At the PBE+D3(BJ) level, a sheet of NiBr2 shows a largest spin moment on one atom of 1.371 μB. According to PBE+U, V2TaNbO8 (No. 115) (1 + 1 superlattice) has a largest spin moment on one atom of 1.855 μB. At the rev-vdW-DF2 level, a sheet of CoCl2 (two layers, parallel, Cl over Co) shows a largest spin moment on one atom of 2.482 μB and a binding energy of the two layers of 0.228 J/m². At the DFT-r2SCAN level, TiWV2O8 (No. 3) (2 + 2 superlattice) shows a largest spin moment on one atom of 1.861 μB. According to DFT (LDA), V6NiSi (Pm-3) (1 + 1 superlattice) has a largest spin moment on one atom of 0.000 μB. According to vdW-DF-C09, a sheet of CrPCl (two layers, turned 180°, P over P) has a largest spin moment on one atom of 2.455 μB. According to DFT-PBE, vanadium(IV) sulfide (No. 122) has a largest spin moment on one atom of 1.123 μB. At the HSE03 level, PrTaTe (No. 129) shows a largest spin moment on one atom of 1.897 μB.